First-principles data

magnesium tin phosphide (MgSnP₂) in Pna2₁, #33 by derived from HSE06, and from the study of doping limits (r2SCAN, against HSE06's band edges) -> energy difference between the n-type and p-type doping limits 1.29 eV
Al₂Si₃₄C₃₅O in Pmm2, #25 by derived from HSE06, and from the study of doping limits (r2SCAN, against HSE06's band edges) -> energy difference between the n-type and p-type doping limits 0.44 eV
ordered MgIn₀.₂Al₁.₈Te₄ in I4̄, #82 by derived from HSE06, and from the study of doping limits (r2SCAN+rVV10, against HSE06's band edges) -> energy difference between the n-type and p-type doping limits 0.31 eV
silver gallium selenide (AgGa₅Se₈) in P1, #1 by derived from HSE06, and from the study of doping limits (r2SCAN+rVV10, against HSE06's band edges) -> energy difference between the n-type and p-type doping limits 1.22 eV
cadmium antimonide (CdSb₂) in I4₁22, #98 by derived from HSE06, and from the study of doping limits (r2SCAN+rVV10, against HSE06's band edges) -> energy difference between the n-type and p-type doping limits 0.77 eV